Computed values

[DFT (LDA)] In4GaAs4Sb (I-4m2) (remark: doubtful: it includes the strain energy of another functional's geometry): formation energy per atom = -0.19 eV per atom
[DFT (r2SCAN)] Fr3KBr3Cl (Amm2): formation energy per atom = -2.05 eV per atom
[DFT-PBEsol] ordered Cd0.5Hg0.5Se (Cm): formation energy per atom = -0.39 eV per atom
[SevenNet-l3i5 (machine-learned potential)] Pb3SSe2 (C2/c): formation energy per atom = -0.56 eV per atom
[r2SCAN+SOC] BaAs2Te2Se6 (P-1) (remark: doubtful: it includes the strain energy of another functional's geometry): formation energy per atom = -0.43 eV per atom
[DFT-PBEsol] Y5IrRhO12 (C2): formation energy per atom = -2.71 eV per atom
[BEEF-vdW] V2Se3 (Cm) (remark: doubtful: it includes the strain energy of another functional's geometry): formation energy per atom = -0.57 eV per atom
[GAM] BaAgSb (I4_1md) (remark: doubtful: it includes the strain energy of another functional's geometry): formation energy per atom = -0.44 eV per atom
[PET-MAD-S 1.6 (machine-learned potential)] Ga8N2As3PSb2 (C2): formation energy per atom = -0.29 eV per atom
[DFT-PBEsol] Ti6Mo2Al3Co (Cmmm): formation energy per atom = -0.36 eV per atom
[MACE-MPA-0 (machine-learned potential)] Ti6CON (P4_2nm): formation energy per atom = -1.33 eV per atom
[DFT (r2SCAN)] Sn2Ge4TeS5 (Pm) (remark: doubtful: it includes the strain energy of another functional's geometry): formation energy per atom = -0.23 eV per atom
[DFT-PBEsol] CsRbIn2Br4 (C2): formation energy per atom = -1.27 eV per atom
[DFT (LDA)] ordered K0.5Na0.5C (Pnma) (remark: doubtful: it includes the strain energy of another functional's geometry): formation energy per atom = 0.30 eV per atom
[DFT (LDA)] CsTlZn2Sb2 (P-3m1) (remark: doubtful: it includes the strain energy of another functional's geometry): formation energy per atom = -0.15 eV per atom
[DFT (r2SCAN)] HfTaC2 (P4/nmm) (remark: doubtful: it includes the strain energy of another functional's geometry): formation energy per atom = -0.96 eV per atom
[vdW-DF3-opt2] Ba2La6Te3S5 (Imm2) (remark: doubtful: it includes the strain energy of another functional's geometry): formation energy per atom = -1.95 eV per atom
[hybrid DFT (HSE06)] CsCNSe (Pnma): formation energy per atom = -0.40 eV per atom
[TPSS] Cs2InBr3Cl2 (Cm) (remark: doubtful: it includes the strain energy of another functional's geometry): formation energy per atom = -1.54 eV per atom
[PET-OMat-S (machine-learned potential)] SrPtAs2 (Cmcm): formation energy per atom = -0.82 eV per atom
[DFT (LDA)] SrAg2SiTe3Se (P1) (remark: doubtful: it includes the strain energy of another functional's geometry): formation energy per atom = -0.46 eV per atom
[hybrid DFT (HSE06)] CdBe2HgTe4 (I-4): formation energy per atom = -0.44 eV per atom
[r2SCAN+rVV10] Ni2PtAgCu4 (Pmm2): formation energy per atom = 0.04 eV per atom
[rev-vdW-DF2] NbW4S10 (Cm) (remark: doubtful: it includes the strain energy of another functional's geometry): formation energy per atom = -1.06 eV per atom
[DFT-PBEsol] Ti2Rh3 (I4/mmm): formation energy per atom = -0.69 eV per atom
[DFT-PBEsol] Mg3IrCu (Cmcm): formation energy per atom = -0.16 eV per atom
[DFT-PBEsol] CaCu8As4 (I4/m): formation energy per atom = -0.18 eV per atom
[hybrid DFT (HSE06)] SrCaU2O8 (P2/m) (remark: doubtful: it includes the strain energy of another functional's geometry): formation energy per atom = -3.35 eV per atom
[hybrid DFT (HSE06)] Ru3GaAl2 (Cmmm) (remark: doubtful: it includes the strain energy of another functional's geometry): formation energy per atom = -0.69 eV per atom
[DFT-PBEsol] AlGa4NP4 (Cm): formation energy per atom = -0.42 eV per atom
[PET-MAD-S 1.6+D3(BJ) (machine-learned potential)] Sc2In2Ga3N7 (Cm): formation energy per atom = -0.73 eV per atom
[DFT-PBEsol] TaReSi (P-62m): formation energy per atom = -0.51 eV per atom